O8SnTi3 in R-3 / MACE-MPA-0 (machine-learned potential) (remark: doubtful: the cell and its end members may not have kept one structure) / SnO2–TiO2 mixing energy (Pa-3 endmembers as reference) 9.589 meV per atom
O8Sn3Ti in R-3 / HSE03 (remark: doubtful: it includes the strain energy of another functional's geometry) / SnO2–TiO2 mixing energy (Pa-3 endmembers as reference) 5.235 meV per atom
O4SnTi in P2_1/c / HSE03 (remark: doubtful: it includes the strain energy of another functional's geometry) / SnO2–TiO2 mixing energy (Pa-3 endmembers as reference) 6.490 meV per atom